Calculated properties

Crystal	Space group	Method	Remark	Result
(10-11)[1-210] symmetric tilt grain boundary in AlB2-type TiB2	-	r²SCAN	-	shortest boron-boron distance 1.73 Å; minimum B-Ti internuclear distance 2.30 Å; shortest titanium-titanium distance 2.71 Å
anti-NiAs-type RhB	-	rev-vdW-DF2	-	closest B–B separation 2.072 Å; shortest boron-rhodium distance 2.203 Å; closest Rh–Rh separation 2.841 Å
AlB2-type HfB2	P6/mmm	rev-vdW-DF2	-	closest B–B separation 1.811 Å; shortest boron-hafnium distance 2.511 Å; closest Hf–Hf separation 3.136 Å
CrB-type NiB	-	rev-vdW-DF2	-	closest B–B separation 1.783 Å; shortest boron-nickel distance 2.095 Å; closest Ni–Ni separation 2.577 Å
RuB2	Pmmn	rev-vdW-DF2	has imaginary modes	closest B–B separation 1.815 Å; shortest boron-ruthenium distance 2.165 Å; closest Ru–Ru separation 2.865 Å